{"formula": "Al0.9Ga0.1O1.5/GaN", "xc": "r2SCAN with hybrid band edges", "remark": "a learned potential made the glass", "barrier height for holes going from the semiconductor to the insulator [eV]": 1.305}
{"formula": "film of crystalline IrTa on HfO2, with 4.5 interfacial O atoms per nm²", "xc": "r2SCAN with HSE06 band edges", "remark": "a learned potential made the glass; doubtful", "p-type Schottky barrier height [eV]": 3.421}
{"formula": "amorphous Ta0.6Hf0.4O2.3 on GaN", "xc": "r2SCAN with hybrid band edges", "remark": "a learned potential made the glass", "barrier height for holes going from the semiconductor to the insulator [eV]": 0.919}
{"formula": "P0.6Hf0.4O1.67N0.42/GaN", "xc": "r2SCAN with hybrid band edges", "remark": "a learned potential made the glass", "barrier height for holes going from the semiconductor to the insulator [eV]": 0.868}
{"formula": "film of Ni3Ru on ZrO2", "xc": "r2SCAN with HSE06 band edges", "remark": "a learned potential made the glass; doubtful", "p-type Schottky barrier height [eV]": 3.483}
{"formula": "film of largely disordered AlNi on Al2O3, with 7 interfacial O atoms per nm²", "xc": "r2SCAN with HSE06 band edges", "remark": "a learned potential made the glass; doubtful", "p-type Schottky barrier height [eV]": 3.944}
{"formula": "film of crystalline Mo3YC4 on ZrO2, with 4.5 interfacial O atoms per nm²", "xc": "r2SCAN with HSE06 band edges", "remark": "a learned potential made the glass; doubtful", "p-type Schottky barrier height [eV]": 3.855}
{"formula": "crystalline Zr3WN4 on amorphous HfSiO4 with 2 O/nm² between them", "xc": "r2SCAN with HSE06 band edges", "remark": "a learned potential made the glass; doubtful", "p-type Schottky barrier height [eV]": 4.462}